First-principles data

Crystal & Space group & System & Method & Remark & Result \\
\hline
amorphous SiO$_2$ with 4.1×10¹⁴ OH/cm² & - & reaction [C6H4N3]* + MoO2Cl2 → Cl* + [C6H4N3]MoO2Cl at a full inhibitor layer of benzotriazole (bound by benzotriazole + OH* → C6H4N3* + H2O; 2.1 per nm²), cell footprint 1.45 nm², gas pressure set to 10 Pa & transition-state theory on rev-vdW-DF2//r2SCAN+rVV10 & not checked against measurements; an unconfirmed saddle; one patch of a glass that a learned potential made; the slab has a lower form; with estimated vibrations & log10(net TOF / s⁻¹) at 250 °C, without competing reactions -4.9; log10(net TOF / s⁻¹) at 400 °C, without competing reactions -3.9; log10(net TOF / s⁻¹) at 550 °C, without competing reactions -3.2 \\
InGaZnO$_4$ in a low-density amorphous state at 4.75 g/cm³ & - & O atom (bonded to 2 Ga and 2 Zn; 3.71 Å from the defect) at interstitial H (charge -1; as a hydroxyl; nearest metals Ga at 2.4 Å, In at 2.5 Å, In at 2.6 Å, In at 2.8 Å and Ga at 3.0 Å) & LAK on r2SCAN geometries & such values missed their lab check; a learned potential made the glass; it may ionize in a larger cell; metals trap two of the electrons, and in HSE06 such forms are almost never as stable as charge +1 & C_Q(¹⁷O) -2.81 MHz \\
In-doped wurtzite AlN with In on 16.7% of cation sites & - & (0001) film, 0% biaxial strain, one Al$_{40}$In$_8$N$_{48}$ SQS & DFT-r2SCAN & not checked against measurements & lattice constant a 3.177 Å; lattice parameter c 5.108 Å \\
gas-phase reaction Ga(tBu)3 + HF → Ga(tBu)2F + isobutane & - & - & transition-state theory on PBE0-D3(BJ) & not checked against measurements; the barrier from the reactants' complex may be much higher & log10 of the effective first-order rate constant in s⁻¹ for 100 Pa of coreactant at 200 °C 2.0; log10 of the effective first-order rate constant in s⁻¹ for 100 Pa of coreactant at 300 °C 2.1; log10 of the effective first-order rate constant in s⁻¹ for 100 Pa of coreactant at 400 °C 2.3 \\
bare (111) face of copper & - & reaction Hf(OtBu)4 → C16H35HfO4* + H* (by C-H scission; Hf(OtBu)4 = tetrakis(tert-butoxo)hafnium) at a full inhibitor layer of ethanol (bound by EtOH → C2H5O* + ½ H2; 4.7 per nm²), cell footprint 1.48 nm², gas pressure set to 10 Pa & transition-state theory on optB88-vdW//r2SCAN+rVV10 & not checked against measurements; an unconfirmed saddle; assumes that the H is carried off; the inhibitors move aside, over an unknown barrier; with estimated vibrations & log10(net TOF / s⁻¹) at 150 °C, without competing reactions -12.0; log10(net TOF / s⁻¹) at 250 °C, without competing reactions -10.7; log10(net TOF / s⁻¹) at 350 °C, without competing reactions -9.9 \\
an adlayer of cod on Rh(211) & - & 1.78 nm² cell, cod: 1,5-cyclooctadiene & RPBE//rev-vdW-DF2 & not checked against measurements; a forced packing, past saturation & average adsorption energy per adsorbate at a coverage of 3.4 nm⁻² (negative if bound) 0.50 eV \\
amorphous Si$_3$N$_4$, surface groups: 4.3 NH$_2$/nm² + 4.3 NH/nm² & - & reaction N-H* + MoO2Cl2 → N-MoO2Cl* + HCl at a full inhibitor layer of 2,2,6,6-tetramethyl-3,5-heptanedione (enol) (bound by Hthd + NH2* → C11H19O2* + NH3; 1.7 per nm²), 1.16 nm² supercell & optB88-vdW//r2SCAN+rVV10 & not checked against measurements; from a constrained structure, not a true saddle; its edge-sharing tetrahedra may be unusually reactive; one patch of a glass that a learned potential made; the slab has a lower form & transition-state energy referenced to the reactants at infinite separation 1.20 eV; barrier height measured from the adsorbed state 1.72 eV \\
dipolar dissociation (DD) channel e⁻ + WO$_2$H → H⁻ + [WO$_2$]⁺ + e⁻ (gas phase) & - & - & B2GP-PLYP-D3(BJ)//ωB97X-D3(BJ) & not checked against measurements & thermochemical onset at 0 K 11.36 eV \\
amorphous 5:1:6 indium-gallium-zinc oxide & - & O atom (bonded to 1 In and 3 Zn; 3.14 Å from the defect) at interstitial H (charge -1; as H on metal; nearest metals In at 1.8 Å, Zn at 2.2 Å, Zn at 2.5 Å, Zn at 3.2 Å and In at 3.3 Å) & HSE06 on r2SCAN geometries & such values missed their lab check; a learned potential made the glass; usually not the lowest form at this charge & C_Q(¹⁷O) 3.60 MHz \\
reaction ReI$_3$(g) → ReI$_2$(g) + I(g) & - & - & CCSD(T)//ωB97X-D3(BJ) & not checked against measurements & dissociation energy at 0 K 2.01 eV \\
m-HfO$_2$ (-101) slab in vacuum (P21/c, 8 cation layers) & - & under +3% biaxial strain, clean surfaces & r2SCAN+rVV10 & this method missed its lab check & deviation of the cation interplanar spacing d_1,2 from its bulk value (planes indexed from the surface, averaged over the two film surfaces) -13.3 %; deviation of the cation interplanar spacing d_2,3 from its bulk value (planes indexed from the surface, averaged over the two film surfaces) -5.5 %; deviation of the cation interplanar spacing d_3,4 from its bulk value (planes indexed from the surface, averaged over the two film surfaces) 1.5 %; deviation of the cation interplanar spacing d_4,5 from its bulk value (planes indexed from the surface, averaged over the two film surfaces) -4.7 % \\
ZrO2 & P42/nmc & Re on Zr's site & r2SCAN with HSE06 band edges & spin-orbit coupling matters here, and is left out; less sure for a partly filled d or f shell; the host's gap may be too narrow & acceptor level (0/1-) above E$_v$ 4.40 eV; acceptor level (0/1-) below E$_c$ 1.31 eV \\
hcp ruthenium & P6$_3$/mmc & - & DFT-PBEsol & not checked against measurements & ballistic conductance per unit area across the (0001) plane 1.69 ×10¹⁵ S/m²; ballistic conductance per unit area across the (10-10) plane 1.42 ×10¹⁵ S/m²; ballistic conductance per unit area across the (11-20) plane 1.48 ×10¹⁵ S/m²; ballistic conductance per unit area across the (10-11) plane 1.63 ×10¹⁵ S/m²; orientation-averaged ballistic conductance per unit area 1.64 ×10¹⁵ S/m² \\
H-terminated 4H-SiC(0001) (except at the reaction site) & - & reaction SiH3* + H* → SiH2* + H2(g) (elimination from an adsorbed fragment; the group's H leaves with the other site's H, and its Si atom bonds to that site) at two neighbouring top atoms (Si-SiH3 and Si-H), 0.98 nm² supercell & rev-vdW-DF2//r2SCAN+rVV10 & not checked against measurements & energy of reaction including desorption of the gaseous product 1.35 eV; reaction energy (to the adsorbed products, before desorption) 1.31 eV; energy required to desorb the gaseous product 0.05 eV \\
surface reaction CH$_3$CH$_2$OH* + Cl* ⟶ CH$_3$CH$_2$O* + HCl* on the W(110) slab & - & - & RPBE//rev-vdW-DF2 & not checked against measurements & reaction energy at infinite separation of the adsorbed species 0.93 eV \\
K segregated at the Σ7 (321)[-111] symmetric tilt grain boundary in fcc Au & - & 1 solute atom per 0.95 nm² & DFT-r2SCAN & this method missed its lab check & E$_{seg}$ at the most favorable segregation site, relative to a substitutional site in bulk Au (negative if bound) -0.93 eV \\